DFT (PBEsol) gives a zirconium-on-gold substitution in B11 TiAu (P4/nmm, tetragonal) (25% Zr) a mean density of states in a window of roughly ±0.4 eV centred on EF of 1.129 states/eV per atom.
DFT (PBEsol) predicts that an arsenic-on-tin substitution in Pd₆SnBi₂ (Cm, monoclinic) (1 in 4) has a mean density of states in a window of roughly ±0.4 eV centred on EF of 0.395 states/eV per atom.
PBEsol+DMFT predicts that a neutral carbon vacancy defect (next to 1 Cr and 5 Ti) in CrTi₃C₂N₂ (P4mm, tetragonal) (32-atom cell) has a largest lasting magnetic moment of any d shell in the paramagnetic regime of 2.869 Bohr magnetons and a largest instantaneous d-shell magnetic moment of 3.175 Bohr magnetons.
r2SCAN meta-GGA gives the (112̄0) CoNi₄Cu₃ surface (P3m1, trigonal) (4.9 Å film) (remark: doubtful: it includes the strain energy of another functional's geometry) a surface energy γ of 2.2 J/m2.
r2SCAN meta-GGA predicts that the (110) Zr₅RuFe₄ surface (P4/mmm, tetragonal) (6.7 Å film) (remark: doubtful) has a vacuum work function of 4.2 eV.
HSE06 hybrid DFT predicts that In substituting for Cd in Cd2HgZnSe4 (Amm2) (1 in 8) (remark: doubtful: it includes the strain energy of another functional's geometry) has a substitution energy of 1.0 eV.
r2SCAN meta-GGA predicts that neutral molybdenum on the titanium site in TiTa₃Mo₄ (P4/mmm, tetragonal) (32-atom cell, from the pure elements) has a formation energy E_f of -0.3 eV.
r2SCAN-L gives RhZn₈ (I4/mmm, tetragonal) (remark: doubtful: it includes the strain energy of another functional's geometry) a formation energy of -0.1 eV per atom.
HSE06 hybrid DFT predicts that the (112̄0) MgLa₃Al₂ surface (P3̄m1, trigonal) (8.0 Å film) has a mean density of states in a window of roughly ±0.2 eV centred on EF of 0.754 states/eV per atom.
r2SCAN+SOC gives the (10-10) surface of TiPdAl (P63/mmc) (11.5 Å film) (remark: doubtful: it includes the strain energy of another functional's geometry) a surface energy γ of 2.1 J/m2.
DFT (PBEsol) predicts that Co substituting for Rh in Ba3CaRh2O9 (P-3m1) (1 in 4) (remark: doubtful) has a mean density of states in a window of roughly ±0.4 eV centred on EF of 0.494 states/eV per atom, a total spin magnetic moment of the cell of 7.879 Bohr magnetons and a maximum spin magnetic moment on a single atom of 1.050 Bohr magnetons.
r2SCAN meta-GGA gives a neutral indium vacancy defect (next to 3 N and 1 P) in In₄Al₂N₃P₃ (Cm, monoclinic) (36-atom cell, from the pure elements) a formation energy E_f of 3.1 eV.
HSE06 hybrid DFT predicts that a neutral tellurium vacancy defect (site 3 of 4) in a sheet of ReTe₂ (36-atom cell) has a theoretical width of the largest electronic gap close to EF of 1.141 eV and a theoretical energy separation between the highest filled and lowest empty states of 1.141 eV.
EAM (force field) gives FeCo2Pt5Ni2 (P2/m) a minimum optical phonon frequency ω_min at the Γ point (imaginary modes negative) of 43.90 cm-1.
r2SCAN meta-GGA predicts that Hg substituting for In in AuAg2In (P4/mmm) (1 in 8) has a mean density of states in a window of roughly ±0.4 eV centred on EF of 0.304 states/eV per atom.
r2SCAN meta-GGA predicts that a lutetium-on-calcium substitution in CaWO₄ (C2/c, monoclinic) (1 in 4) (remark: doubtful: differences from other cells or methods may come from unequal k-meshes, smearings or other settings) has a maximum spin magnetic moment on a single atom of 0.395 Bohr magnetons.
mBEEF predicts that a (110) slab of FeP₄ (about 9 Å thick) has a theoretical band gap Eg of 1.1 eV.
rev-vdW-DF2 predicts that a neutral carbon vacancy defect (next to 1 Hf and 5 Ti) in ordered Hf₀.₅Ti₁.₅CSi (Pm, monoclinic) (32-atom cell, from the pure elements) (remark: doubtful: it includes the strain energy of another functional's geometry) has a formation energy E_f of 2.7 eV.
DFT-LDA predicts that an arsenic-on-selenium substitution (next to 1 Cd and 3 Mg) in MgCdZnSe₃ (P3m1, trigonal) (1 in 12) (remark: doubtful: the moment doesn't fit the electron count, so bands are partly filled on this k-mesh) has a total spin magnetic moment of the cell of 0.774 Bohr magnetons and a maximum spin magnetic moment on a single atom of 0.481 Bohr magnetons.
HSE06 hybrid DFT predicts that a neutral native chlorine interstitial in K₂NaMnCl₆ (I4/m, tetragonal) (30-atom cell) has a maximum spin magnetic moment on a single atom of 3.895 Bohr magnetons.
r2SCAN meta-GGA predicts that neutral aluminum on the titanium site in Ti₂Co₃Al (P4/mmm, tetragonal) (24-atom cell) has a mean outward NN displacement Δr around the defect of 0.003 Å and a largest atomic shift in the host crystal of 0.031 Å.
r2SCAN meta-GGA predicts that HfPd₆In (P4/mmm, tetragonal) has a cell length a of 3.993 Å and a unit-cell parameter c of 7.976 Å.
r2SCAN meta-GGA predicts that the (101̄0) Ca₂Mg₃Ir surface (P6₃/mmc, hexagonal) (5.1 Å film) has a theoretical band gap Eg of 0.0 eV.
DFT (PBEsol) gives the (100) BaDy₂NiO₅ surface (Immm, orthorhombic) (3.7 Å film) a magnetization M of 1.3 μ_B/atom.
rev-vdW-DF2 predicts that a palladium-on-nickel substitution in Rh₂PtNi (P4/mmm, tetragonal) (1 in 8) has a mean density of states in a window of roughly ±0.4 eV centred on EF of 1.509 states/eV per atom, a spin polarization around the Fermi energy of -16.64 %, a total spin magnetic moment of the cell of 13.3 Bohr magnetons and a maximum spin magnetic moment on a single atom of 0.826 Bohr magnetons.
PBEsol+DMFT predicts that Au₃VSe₄ (P4̄3m, cubic) has a largest lasting magnetic moment of any d shell in the paramagnetic regime of 0.119 Bohr magnetons and a largest instantaneous d-shell magnetic moment of 1.795 Bohr magnetons.
DFT-LDA predicts that a boron-on-germanium substitution in NaGaGeS₄ (I4̄, tetragonal) (1 in 4) has a total spin magnetic moment of the cell of 1 Bohr magnetons and a maximum spin magnetic moment on a single atom of 0.219 Bohr magnetons.
DFT-LDA predicts that a neutral Nb vacancy in TaNb2WS8 (Imm2) (24-atom cell) has a mean density of states in a window of roughly ±0.4 eV centred on EF of 0.487 states/eV per atom.
PET-OMat-S (machine-learned potential) gives a neutral cobalt vacancy defect (site 1 of 3) in NbCoAl (Amm2, orthorhombic) (36-atom cell, from the pure elements) a formation energy E_f of 2.0 eV.
HSE06 hybrid DFT predicts that Sc3Ir2Zn (P4/mmm) has a theoretical band gap Eg of 0.0 eV.
SOGGA predicts that S substituting for P (site 2 of 6) in GaB2P3 (Cm) (1 in 12) (remark: doubtful: it includes the strain energy of another functional's geometry) has a substitution energy of 1.0 eV.
r2SCAN+D3(BJ)+SOC predicts that HfTa₂Pt₂S₁₀ (P1̄, triclinic) has a mean density of states in a window of roughly ±0.4 eV centred on EF of 0.288 states/eV per atom.